Crystal & Case & Method & Remark & Result \\
\hline
the reaction Rh(EtCp)(cod)* → Rh(EtCp)* + cod* on Rh(111) precovered with 1.3 (EtCp) per nm² & 1.57 nm² cell, cod: 1,5-cyclooctadiene & rev-vdW-DF2 & this method missed its lab check on clean surfaces' barriers; DFT didn't follow the whole path & E$_{TS}$ − E$_{IS}$, with the adsorbed reactant as initial state 1.52 eV \\
CH$_2$CHCHCH$_2$ loss from Mo(CH$_2$CHCHCH$_2$)$_3$* to give Mo(CH$_2$CHCHCH$_2$)$_2$* and CH$_2$CHCHCH$_2$* on Mo(110) with a pre-existing adlayer of 1.7 CH$_2$CHCHCH$_2$ per nm² & slab area 1.75 × 10⁻¹⁴ cm² per cell & r2SCAN+rVV10//rev-vdW-DF2 & the same calculation in rev-vdW-DF2 missed its lab check on clean surfaces' barriers; the barrier may be far too high, as the path may not begin at the reactant's lowest pose; a lower path, on which other bonds change too, may exist; only an estimate, as no saddle converged & E$_{TS}$ − E$_{IS}$, with the adsorbed reactant as initial state 2.52 eV \\
*AlHCl$_2$ → *AlHCl + *Cl on NiAl(100) (Al-terminated) & - & r2SCAN+rVV10//rev-vdW-DF2 & the same calculation in rev-vdW-DF2 missed its lab check & E$_{TS}$ − E$_{IS}$, with the adsorbed reactant as initial state 0.24 eV; transition-state energy relative to the gas-phase reactant -2.54 eV \\
Cl transfer to the surface (MoOCl* → MoO* + Cl*) on the Si-terminated Mo$_3$Si(110) slab with a preadsorbed O layer of 11.8 atoms nm⁻² & slab area 1.35 × 10⁻¹⁴ cm² per cell & RPBE//rev-vdW-DF2 & the surface itself rearranges; the layer rearranges into a higher form than its reference, and a lower one may exist; the layer has a lower arrangement that the search missed; the barrier may be too high, as the path starts above the reactants' lowest state & E$_{TS}$ − E$_{IS}$, with the adsorbed reactant as initial state 1.98 eV \\
the reaction AlH(N(CH3)2)2* → Al(N(CH3)2)2* + H* on Al-terminated D023-ZrAl3(110) & - & r2SCAN+rVV10//rev-vdW-DF2 & the same calculation in rev-vdW-DF2 missed its lab check & E$_{TS}$ − E$_{IS}$, with the adsorbed reactant as initial state 0.44 eV; transition-state energy relative to the gas-phase reactant -2.86 eV \\
reaction Mo((CH3)3CN)2(N(CH3)2)* → Mo((CH3)3CN)(N(CH3)2)* + (CH3)3CN* on Mo/Si-terminated tetragonal MoSi2(110) & - & RPBE//rev-vdW-DF2 & the saddle has no imaginary mode on a rigid slab & E$_{TS}$ − E$_{IS}$, with the adsorbed reactant as initial state 1.11 eV \\
the reaction HI* → H* + I* on Ru(0001) precovered with 3.1 Me-amd per nm² & 1.59 nm² cell, Me-amd: N,N'-dimethylacetamidinate & rev-vdW-DF2 & this method missed its lab check on clean surfaces' barriers; the saddle is mainly another motion than the bond's breaking & E$_{TS}$ − E$_{IS}$, with the adsorbed reactant as initial state 0.22 eV; E$_a$ of the reverse step, with the products adsorbed apart as the reference 2.58 eV \\
reaction Ir(EtCp)(cod)* → Ir(cod)* + (EtCp)* on Ir(211) precovered with 7.7 CO per nm² & 1.82 nm² cell, cod: 1,5-cyclooctadiene & rev-vdW-DF2 & this method missed its lab check on clean surfaces' barriers; DFT didn't follow the whole path & E$_{TS}$ − E$_{IS}$, with the adsorbed reactant as initial state 1.02 eV \\